Calculated properties

La3RhSe2, (001) film, about 9 Å thick (on the ordered crystal's own axes) | BEEF-vdW | D(E) averaged from about 0.2 eV below to about 0.2 eV above E_F: 1.068 states/eV per atom
PuSi in Pnma, (001) surface, 5.6 Å film | GGA-PBEsol | D(E) averaged from about 0.2 eV below to about 0.2 eV above E_F: 3.240 states/eV per atom | DOS spin polarization near E_F: 93.72 %
Mg-Rh-Al compound Mg₂RhAl₃ in P6₃/mmc, No. 194, (10-10) slab, 4.5 Å thick layer | r2SCAN meta-GGA | D(E) averaged from about 0.2 eV below to about 0.2 eV above E_F: 0.546 states/eV per atom
potassium palladium nickel hydride (K₂PdNiH₆) in P-3m1, No. 164, (11-20) slab, 11.2 Å thick layer | GGA-PBEsol | D(E) averaged from about 0.2 eV below to about 0.2 eV above E_F: 0.094 states/eV per atom
Ir-Sn compound IrSn₂, (311)-oriented film, ca. 8 Å thick | GGA-PBEsol | D(E) averaged from about 0.2 eV below to about 0.2 eV above E_F: 0.756 states/eV per atom
calcium tantalum germanide (CaTaGe) in P4/nmm, No. 129, (101) slab, 3.6 Å thick layer | r2SCAN+SOC | D(E) averaged from about 0.2 eV below to about 0.2 eV above E_F: 0.834 states/eV per atom
Co-Pd-Ni compound CoPdNi₄ in P3m1, No. 156, (11-20) slab, 5.1 Å thick layer | r2SCAN meta-GGA | D(E) averaged from about 0.2 eV below to about 0.2 eV above E_F: 0.907 states/eV per atom | DOS spin polarization near E_F: -62.02 % | maximum local spin moment: 2.045 Bohr magnetons
sodium aluminum silicide (NaAlSi) in P4/nmm, No. 129, (100) slab, 10.3 Å thick layer | r2SCAN+D3(BJ) | D(E) averaged from about 0.2 eV below to about 0.2 eV above E_F: 0.125 states/eV per atom
gold silver germanide (Au₆Ag₂Ge) in Cmmm, No. 65 | GGA-PBEsol | D(E) averaged from about 0.2 eV below to about 0.2 eV above E_F: 0.323 states/eV per atom
Nb-Au compound NbAu₄ in I4/mmm, No. 139, (001) slab, 10.2 Å thick layer | HSE06 hybrid DFT | D(E) averaged from about 0.2 eV below to about 0.2 eV above E_F: 0.332 states/eV per atom
Mg-In-Ga compound Mg₇In₂Ga₂ in C2/m, No. 12, (100) slab, 6.8 Å thick layer | rMS-RPBEl | D(E) averaged from about 0.2 eV below to about 0.2 eV above E_F: 0.443 states/eV per atom
Mg-Ni-Cu compound Mg₄NiCu in P4/mcc, No. 124, (101) slab, 8.0 Å thick layer | DFT-LDA | D(E) averaged from about 0.2 eV below to about 0.2 eV above E_F: 0.435 states/eV per atom
Sc5HfZn6 in Cmmm, (010) surface, 7.0 Å film | mBEEF | D(E) averaged from about 0.2 eV below to about 0.2 eV above E_F: 0.988 states/eV per atom
Mn-Rh-Co compound Mn₄RhCo₃ in I4/mmm, No. 139, (100) slab, 6.1 Å thick layer | AM05 | D(E) averaged from about 0.2 eV below to about 0.2 eV above E_F: 1.556 states/eV per atom | DOS spin polarization near E_F: 11.18 % | maximum local spin moment: 3.422 Bohr magnetons
Fe-Rh-Co compound FeRhCo₂ in I-4m2, No. 119 | r2SCAN meta-GGA | D(E) averaged from about 0.2 eV below to about 0.2 eV above E_F: 0.704 states/eV per atom | mean Fermi speed: 3.985 10⁵ m/s | DOS spin polarization near E_F: -58.41 % | maximum local spin moment: 3.079 Bohr magnetons
lanthanum iridium platinum phosphide (La₂Ir₂Pt₂P₃) in I-4m2, No. 119 | r2SCAN meta-GGA | D(E) averaged from about 0.2 eV below to about 0.2 eV above E_F: 0.373 states/eV per atom
VNi in P4/mmm, (110) surface, 8.8 Å film | DFT-LDA | D(E) averaged from about 0.2 eV below to about 0.2 eV above E_F: 1.297 states/eV per atom
Mg-Y-Pt-Al compound MgYPt₄Al₂, (11-20)-oriented film, ~9 Å thick, indexed on the ordered crystal's axes | HSE06 hybrid DFT | D(E) averaged from about 0.2 eV below to about 0.2 eV above E_F: 0.345 states/eV per atom
niobium titanium carbide (Nb₂TiC₃) in C2/m, No. 12, (010) slab, 14.0 Å thick layer | GGA-PBEsol | D(E) averaged from about 0.2 eV below to about 0.2 eV above E_F: 0.363 states/eV per atom
gold bismuth telluride (AuBiTe) in P2₁3, No. 198, (001) slab, 13.8 Å thick layer | r2SCAN meta-GGA | D(E) averaged from about 0.2 eV below to about 0.2 eV above E_F: 0.401 states/eV per atom
La3Ti2N6 in I4/mmm, (101) surface, 7.7 Å film | GGA-PBEsol | D(E) averaged from about 0.2 eV below to about 0.2 eV above E_F: 0.318 states/eV per atom
Co-Cu compound Co₅Cu₂ in R-3m, No. 166, (11-20) slab, 3.7 Å thick layer | GGA-PBEsol | D(E) averaged from about 0.2 eV below to about 0.2 eV above E_F: 1.091 states/eV per atom | DOS spin polarization near E_F: -67.39 % | maximum local spin moment: 1.891 Bohr magnetons
dysprosium nickel antimonide (DyNiSb₂) in P4/nmm, No. 129 | HISS | D(E) averaged from about 0.2 eV below to about 0.2 eV above E_F: 0.392 states/eV per atom | DOS spin polarization near E_F: -6.91 % | maximum local spin moment: 5.053 Bohr magnetons
palladium germanide (Pd₄Ge) in Cmmm, No. 65, (100) slab, 6.0 Å thick layer | mBEEF (remark: doubtful) | D(E) averaged from about 0.2 eV below to about 0.2 eV above E_F: 0.505 states/eV per atom